{"formula": "CaCuAs", "sg": "P63/mmc", "case": "at 600 K", "xc": "DFT-r2SCAN", "median free path of the heat carriers [nm]": 11, "median phonon group velocity (heat-carrying modes) [km/s]": 2.7, "median τ of heat-carrying phonons [ps]": 3.4}
{"formula": "pseudocubic Si₃P₄", "sg": "P4̄3m", "case": "at 300 K", "xc": "DFT-r2SCAN", "median free path of the heat carriers [nm]": 120, "median phonon group velocity (heat-carrying modes) [km/s]": 3.8, "median τ of heat-carrying phonons [ps]": 29}
{"formula": "MgB2O4", "sg": "C2/c", "case": "at 300 K", "xc": "DFT-r2SCAN", "median free path of the heat carriers [nm]": 34, "median phonon group velocity (heat-carrying modes) [km/s]": 5.5, "median τ of heat-carrying phonons [ps]": 5.4}
{"formula": "filled skutterudite CeRu₄As₁₂", "case": "at 300 K", "xc": "DFT-r2SCAN", "median free path of the heat carriers [nm]": 37, "median phonon group velocity (heat-carrying modes) [km/s]": 2.7, "median τ of heat-carrying phonons [ps]": 13}
{"formula": "triclinic Cu₁₁V₆O₂₆", "sg": "P1̄", "case": "at 300 K", "xc": "DFT-r2SCAN", "median free path of the heat carriers [nm]": 21, "median phonon group velocity (heat-carrying modes) [km/s]": 2.7, "median τ of heat-carrying phonons [ps]": 7.5}
{"formula": "orthorhombic LaScSe₃", "sg": "Pnma", "case": "at 600 K", "xc": "r²SCAN+rVV10", "median free path of the heat carriers [nm]": 4.2, "median phonon group velocity (heat-carrying modes) [km/s]": 1.9, "median τ of heat-carrying phonons [ps]": 2.1}
{"formula": "monoclinic Mg₃VO₄", "sg": "P2/c", "case": "at 300 K", "xc": "r²SCAN+U", "median free path of the heat carriers [nm]": 44, "median phonon group velocity (heat-carrying modes) [km/s]": 5.1, "median τ of heat-carrying phonons [ps]": 8.4}
{"formula": "Mg2Sn3O8", "sg": "P63mc", "case": "at 300 K", "xc": "DFT-r2SCAN", "median free path of the heat carriers [nm]": 110, "median phonon group velocity (heat-carrying modes) [km/s]": 3.4, "median τ of heat-carrying phonons [ps]": 27}
{"formula": "tetragonal zinc orthosilicate", "sg": "I4̄2m", "case": "at 600 K", "xc": "DFT-r2SCAN", "median free path of the heat carriers [nm]": 51, "median phonon group velocity (heat-carrying modes) [km/s]": 3.2, "median τ of heat-carrying phonons [ps]": 15}
{"formula": "CaB4O7", "sg": "Pmn21", "case": "at 300 K", "xc": "DFT-r2SCAN", "median free path of the heat carriers [nm]": 12, "median phonon group velocity (heat-carrying modes) [km/s]": 3.8, "median τ of heat-carrying phonons [ps]": 3.7}
{"formula": "triclinic AgSnF₆", "sg": "P1̄", "case": "at 300 K", "xc": "DFT-r2SCAN", "median free path of the heat carriers [nm]": 9.5, "median phonon group velocity (heat-carrying modes) [km/s]": 2.2, "median τ of heat-carrying phonons [ps]": 4.1}
{"formula": "rhombohedral Na₆WO₆", "sg": "R3̄", "case": "at 300 K", "xc": "DFT-r2SCAN", "median free path of the heat carriers [nm]": 18, "median phonon group velocity (heat-carrying modes) [km/s]": 3.0, "median τ of heat-carrying phonons [ps]": 5.7}
{"formula": "monoclinic tristrontium magnesium disilicate", "sg": "C2/c", "case": "at 600 K", "xc": "DFT-r2SCAN", "median free path of the heat carriers [nm]": 1.3, "median phonon group velocity (heat-carrying modes) [km/s]": 2.4, "median τ of heat-carrying phonons [ps]": 0.68}
{"formula": "ε-Cu₃Sn", "sg": "Pmmn", "case": "at 300 K", "xc": "DFT-r2SCAN", "median free path of the heat carriers [nm]": 6.6, "median phonon group velocity (heat-carrying modes) [km/s]": 1.9, "median τ of heat-carrying phonons [ps]": 3.2}
{"formula": "triclinic Co(SO₄)F", "sg": "P1̄", "case": "at 600 K", "xc": "r²SCAN+U", "median free path of the heat carriers [nm]": 3.4, "median phonon group velocity (heat-carrying modes) [km/s]": 2.8, "median τ of heat-carrying phonons [ps]": 1.1}
{"formula": "cubic TaFeRuGa", "sg": "F4̄3m", "case": "at 600 K", "xc": "DFT-r2SCAN", "median free path of the heat carriers [nm]": 21, "median phonon group velocity (heat-carrying modes) [km/s]": 2.8, "median τ of heat-carrying phonons [ps]": 7.5}
{"formula": "orthorhombic calcium iridate", "sg": "Pnma", "case": "at 600 K", "xc": "DFT-r2SCAN", "median free path of the heat carriers [nm]": 14, "median phonon group velocity (heat-carrying modes) [km/s]": 2.9, "median τ of heat-carrying phonons [ps]": 4.4}
{"formula": "trigonal InGeSe₃", "sg": "P3̄1m", "case": "at 300 K", "xc": "r²SCAN+rVV10", "median free path of the heat carriers [nm]": 52, "median phonon group velocity (heat-carrying modes) [km/s]": 2.3, "median τ of heat-carrying phonons [ps]": 18}
{"formula": "Ba2Bi2O2Te3", "sg": "C2/m", "case": "at 300 K", "xc": "r²SCAN+rVV10", "median free path of the heat carriers [nm]": 11, "median phonon group velocity (heat-carrying modes) [km/s]": 1.4, "median τ of heat-carrying phonons [ps]": 9.2}
{"formula": "hexagonal Mo₂TeSe₃", "sg": "P6̄m2", "case": "at 300 K", "xc": "r²SCAN+rVV10", "median free path of the heat carriers [nm]": 110, "median phonon group velocity (heat-carrying modes) [km/s]": 2.7, "median τ of heat-carrying phonons [ps]": 30}
{"formula": "rhombohedral RbErO₂", "sg": "R3̄m", "case": "at 300 K", "xc": "DFT-r2SCAN", "median free path of the heat carriers [nm]": 20, "median phonon group velocity (heat-carrying modes) [km/s]": 2.4, "median τ of heat-carrying phonons [ps]": 9.2}
{"formula": "tetragonal Cu₂ZnO₄", "sg": "I4₁/a", "case": "at 300 K", "xc": "DFT-r2SCAN", "median free path of the heat carriers [nm]": 52, "median phonon group velocity (heat-carrying modes) [km/s]": 3.0, "median τ of heat-carrying phonons [ps]": 13}
{"formula": "rhombohedral tungsten(IV) telluride", "sg": "R3m", "case": "at 300 K", "xc": "r²SCAN+rVV10", "median free path of the heat carriers [nm]": 110, "median phonon group velocity (heat-carrying modes) [km/s]": 2.1, "median τ of heat-carrying phonons [ps]": 46}
{"formula": "rhombohedral Ba₇Ge(BO₃)₆", "sg": "R3̄", "case": "at 300 K", "xc": "DFT-r2SCAN", "median free path of the heat carriers [nm]": 18, "median phonon group velocity (heat-carrying modes) [km/s]": 2.0, "median τ of heat-carrying phonons [ps]": 7.8}